At the r2SCAN + SOC level, Fe3NiRh4 (Pmmm) shows a magnetocrystalline anisotropy K of 0.18 MJ/m³, a magneto-crystalline anisotropy energy E_MCA of 0.029 meV per magnetic atom, an anisotropy field of 0.27 T, a magnetic hardness parameter κ of 0.28 and an upper bound on (BH)_max of 296 kJ/m³.
According to r2SCAN + SOC, CoNiGe (P6_3/mmc) has a magnetocrystalline anisotropy K of 0.17 MJ/m³ and a magneto-crystalline anisotropy energy E_MCA of 0.037 meV per magnetic atom.
At the r2SCAN + SOC level, TaVFe2 (P4/mmm) shows a magnetocrystalline anisotropy K of -1.46 MJ/m³ and a magneto-crystalline anisotropy energy E_MCA of -0.16 meV per magnetic atom.
At the r2SCAN + SOC level, Mn2Ge3O8 (C2/m) shows a magnetocrystalline anisotropy K of 0.031 MJ/m³ and a magneto-crystalline anisotropy energy E_MCA of 0.014 meV per magnetic atom.
At the r2SCAN + SOC level, Hf8Co3Cu (C222) shows a magnetocrystalline anisotropy K of 0.42 MJ/m³ and a magneto-crystalline anisotropy energy E_MCA of 0.19 meV per magnetic atom.
At the r2SCAN + SOC level, ZrCr2CP (Cmcm) shows a magnetocrystalline anisotropy K of 0.011 MJ/m³ and a magneto-crystalline anisotropy energy E_MCA of 0.0021 meV per magnetic atom.
According to r2SCAN + SOC, ZrNb3Co8 (P3m1) has a magnetocrystalline anisotropy K of -0.28 MJ/m³ and a magneto-crystalline anisotropy energy E_MCA of -0.035 meV per magnetic atom.
At the r2SCAN + SOC level, Fe5Co4Ge (C2/m) shows a magnetocrystalline anisotropy K of 0.060 MJ/m³, a magneto-crystalline anisotropy energy E_MCA of 0.0048 meV per magnetic atom, an anisotropy field of 0.072 T, a magnetic hardness parameter κ of 0.13 and an upper bound on (BH)_max of 116 kJ/m³.
At the r2SCAN + SOC level, Fe2Zn3 (I4/mmm) shows a magnetocrystalline anisotropy K of 0.20 MJ/m³, a magneto-crystalline anisotropy energy E_MCA of 0.040 meV per magnetic atom, an anisotropy field of 0.54 T, a magnetic hardness parameter κ of 0.54 and an upper bound on (BH)_max of 175 kJ/m³.
At the r2SCAN + SOC level, Sc4TiCo5 (P4/mmm) shows a magnetocrystalline anisotropy K of -0.044 MJ/m³ and a magneto-crystalline anisotropy energy E_MCA of -0.0083 meV per magnetic atom.
According to r2SCAN + SOC, Zr6VSb2 (P-62m) has a magnetocrystalline anisotropy K of 0.0054 MJ/m³ and a magneto-crystalline anisotropy energy E_MCA of 0.0067 meV per magnetic atom.
At the r2SCAN + SOC level, MnRhPdAl (I-4m2) shows a magnetocrystalline anisotropy K of -0.061 MJ/m³ and a magneto-crystalline anisotropy energy E_MCA of -0.021 meV per magnetic atom.
At the r2SCAN + SOC level, LuFe6Sn6 (P6/mmm) shows a magnetocrystalline anisotropy K of -1.56 MJ/m³ and a magneto-crystalline anisotropy energy E_MCA of -0.37 meV per magnetic atom.
According to r2SCAN + SOC, NbCoNi6 (C2/m) has a magnetocrystalline anisotropy K of 0.26 MJ/m³, a magneto-crystalline anisotropy energy E_MCA of 0.049 meV per magnetic atom, an anisotropy field of 1.3 T, a magnetic hardness parameter κ of 1.13 and an upper bound on (BH)_max of 50 kJ/m³.
According to r2SCAN + SOC, Ba3FeSbO7 (I4mm) has a magnetocrystalline anisotropy K of 0.014 MJ/m³ and a magneto-crystalline anisotropy energy E_MCA of 0.015 meV per magnetic atom.
At the r2SCAN + SOC level, Co2Ir (Cmcm) shows a magnetocrystalline anisotropy K of 1.16 MJ/m³.